With LDA, we obtain for SnGeO₄ (P2/c, no. 13) (-3.6% (100) biaxial strain, out-of-plane dimension fixed) a calculated smallest direct gap of 2.514 eV.
With PBEsol, we obtain for LaSc₂S₄Br (P4/mmm, no. 123) (shear strain of +4.5% between the [001] and [100] directions) an average nearest-neighbor distance ⟨dNN⟩ of 2.551 Å, a minimum first-shell coordination distance d_min of Br of 2.582 Å and a longest center-to-vertex distance in the Br coordination polyhedron of 2.582 Å.
With PBE0@PBE, we obtain for β-P₄S₅ a calculated energy band gap of 3.9 eV.
With MACE-MPA-0 (machine-learned potential), we obtain for δ′-NbN (P6₃/mmc, no. 194) (starting prototype: NiAs) a formation energy per atom of -1.0 eV/atom. In experiments on NbN (phase not stated), the formation enthalpy is -246.86 kJ/mol (298 K).
Calculations on GaYBN₃ (Cmcm, no. 63) with rSCAN (remark: doubtful: it includes the strain energy of another functional's geometry) yield a formation energy per atom of -0.6 eV/atom.
Calculations on MgZnSSe (P3m1, no. 156) with r2SCAN yield a mass per unit volume of 3.675 g/cc, an average nearest-neighbor distance ⟨dNN⟩ of 2.417 Å, an a of 3.999 Å, a unit-cell parameter c of 13.10 Å and a ⟨dNN⟩ (Mg site, 4-fold coordination) of 2.483 Å.
Calculations on TiZrO₄ (R3̄m, no. 166) (at 9 GPa) with PBE yield a volume per atom of 10 Å3/atom.
Calculations on SnReS4 (P-6m2) with LDA yield a mean density of states in a window of roughly ±0.2 eV centred on EF of 0.368 states/eV per atom.